Q: What does band alignment (HSE06, as a correction to r²SCAN+rVV10) give for a (001)-oriented WMoS$_4$ surface in Pnma, orthorhombic (against: TiO2)?
A: The barrier for electrons from rutile TiO2 by HSE06 is 0.86 eV, the barrier for holes from rutile TiO2 by HSE06 is -2.71 eV and the limiting barrier from rutile TiO2 by HSE06 is -2.71 eV.

Q: What does band alignment (HSE06, as a correction to r²SCAN+rVV10) give for a (001)-oriented KCuSnSe$_3$ surface in C2/c, monoclinic (against: TiO2)?
A: The barrier for electrons from rutile TiO2 by HSE06 is 1.39 eV, the barrier for holes from rutile TiO2 by HSE06 is -3.88 eV and the limiting barrier from rutile TiO2 by HSE06 is -3.88 eV.